r²SCAN+D3(BJ)-ATM gives the (100) face of shcherbinaite (V2O5) (5.3 Å thick film) an ionization potential (IP) of 8.60 eV.
DFT (PBEsol) predicts that Sr2IrAuIn4 (Amm2) has a bulk elastic modulus of 58 GPa.
DFT (r2SCAN) predicts that an Au-on-Ru substitution (site 1 of 2) in PtRu2NiGe4 (Pm) (doped with 12.5% gold) (remark: doubtful: the moment doesn't fit the electron count, so bands are partly filled on this k-mesh) has a computed occupied-unoccupied gap of 0.000 eV.
DFT (r2SCAN) predicts that a Br-on-Ge substitution (4-fold site) in Al6Ge5 (R-3c) (1 of 20 replaced) has a substitution energy of 1.37 eV.